At the HSE06 ΔSCF on r2SCAN geometries level, the zirconium–vacancy complex (Zr_Ga–V_Ga) in β-gallium(III) oxide (charge -2, on the Ga site with 4 O at 1.84 to 1.87 Å, atom: O with 2 Ga at 1.96 Å and 1 Zr at 2.05 Å, 2.0 Å from the defect) (remark: such values missed their lab check) shows an O 1s core-level shift relative to the same site in the perfect crystal of -1.20 eV and an O 1s core-level binding energy shift relative to the average over O sites in the perfect crystal of -1.43 eV.
According to HSE06 ΔSCF on r2SCAN geometries, an O atom (neighbours Ga at 1.80 Å (which has 3 O), Ga at 1.90 Å (4 O), Ga at 1.92 Å (5 O); 2.82 Å from the defect) at an O vacancy holding one H (charge +1; as H on metal; the missing O was bonded to 3 Ga; nearest metals Ga at 1.7 Å, Ga at 1.8 Å, Ga at 2.6 Å, Ga at 3.3 Å and Ga at 3.4 Å) in amorphous Ga-Zn oxide (Ga:Zn = 5:1) (remark: not checked against measurements; a learned potential made the glass; includes a lasting rearrangement of the glass; without the cell's charged background, about 0.2 eV higher per unit of positive charge) has an O 1s XPS binding energy shift vs. the mean over O atoms in the defect-free film of 0.64 eV.
According to HSE06 ΔSCF, an O atom (bonded to 1 H at 0.96 Å, 1 Si at 1.69 Å and 1 Hf at 2.40 Å; bonded to the added H; 1.0 Å into the amorphous SiO2 from the interface) at an O vacancy with added 2 H (charge +4; 0.5 Å into the amorphous SiO2 from the interface) in a stack of monoclinic HfO2(001) on amorphous SiO2 (remark: atoms' shifts narrowly missed their lab check; one small model of the interface; atoms move off their sites; the passivant doesn't stay bonded at the defect) has a change in the same atom's O 1s binding energy on introducing the defect of 4.44 eV.
At the HSE06 ΔSCF level, an O atom (bonded to 1 H at 0.99 Å, 1 Al at 1.75 Å and 1 In at 2.17 Å; bonded to the added H; 0.7 Å into the amorphous In3GaZn2O8 from the interface) at an O vacancy with added H (charge +3; 1.2 Å into the amorphous In3GaZn2O8 from the interface) in a stack of amorphous Al2O3 on amorphous In3GaZn2O8 (remark: atoms' shifts narrowly missed their lab check; one small model of the interface; includes a wider rearrangement of the stack; atoms move off their sites; the passivant doesn't stay bonded at the defect) shows a change in the same atom's O 1s binding energy on introducing the defect of 2.73 eV.
At the HSE06 ΔSCF on r2SCAN+rVV10 geometries level, an O atom (bonded to C and Si, and to Ge of the surface) of intact adsorbed Si(OEt)4 on clean (100) surface of germanium with p(2×2) ordering of buckled dimers (at a coverage of 0.78/nm²) (remark: not checked against measurements) shows an O 1s core-level shift (CLS) referenced to O bonded to C and Si in gas-phase tetraethoxysilane of 0.36 eV.
At the RPBE ΔSCF on r2SCAN+rVV10 geometries level, an O atom (bonded to Ru) of intact adsorbed RuO4 on adsorbate-free Pt (111) facet (at a coverage of 0.94/nm²) (remark: not checked against measurements; a charge-transfer final state, so the main line may lie higher) shows a ΔBE(O 1s) vs. O bonded to Ru in RuO4(g) (adsorbate-free surface work function Φ added) of -4.41 eV.
According to r2SCAN ΔSCF on r2SCAN+rVV10 geometries, an O atom (in BrHOSb; bonded to H and Sb; accepting an H bond from O, donating an H bond to O) of the adsorbed product of the step O-SbBr2* + H2O → O-SbBr(OH)* + HBr (earlier: SbBr3 binds at O-H and loses Br as HBr) on low-cristobalite SiO2 (101) facet terminated by single silanols at 4.9/nm² (at a coverage of 0.61/nm²) (remark: not checked against measurements; the product may have lower forms; less sure, as electrons probably drifted into a level that the hole pulls down) has an O 1s binding energy shift relative to O bonded to 2 H in gas-phase H2O of -2.10 eV and an O 1s core-level shift minus its initial-state part, relative to O bonded to 2 H in gas-phase H2O of -2.94 eV.
According to HSE06 ΔSCF on r2SCAN geometries, the aluminum–indium complex (Al_Hf–In_Hf) in monoclinic hafnia (charge -2, atom: O with 1 Al at 1.86 Å, 1 Hf at 2.08 Å and 1 In at 2.16 Å, 1.9 Å from the defect) (remark: such values missed their lab check) has an O 1s core-level shift relative to the same site in the perfect crystal of -0.93 eV and an O 1s core-level binding energy shift relative to the average over O sites in the perfect crystal of -1.19 eV.